Computed values

Compound	Space group	Case	Theory	Remark	Result
Fe4RuV	F-43m	-	WC	doubtful: it includes the strain energy of another functional's geometry	formation energy from the elements 0.07 eV atom⁻¹
ordered Ta0.5Nb0.5N	Fmmm	-	DFT (r2SCAN)	-	formation energy from the elements -0.79 eV atom⁻¹
Zn2PdBaSi	I4mm	-	r2SCAN+D3(BJ)-ATM	-	average volume per atom 20.3 Å³/atom
Ti2MoAl	Fm-3m	-	DFT (r2SCAN)	-	bulk modulus 158 GPa
AgAuCl6	R-3	-1.5% biaxial strain in (0001), no Poisson relaxation	CHGNet 0.3.0 (machine-learned potential)	without LO-TO splitting	top zone-centre optical mode 207 cm-1
Ti3HfCN	Amm2	-	SOGGA	-	formation energy from the elements -1.07 eV atom⁻¹
Ag3CuSi2Se6	P1	at p = 0.5 GPa	DFT (PBEsol)	-	average volume per atom 22.8 Å³/atom
ZrLu2P3	I4/mmm	-	DFT (r2SCAN)	-	average volume per atom 20.0 Å³/atom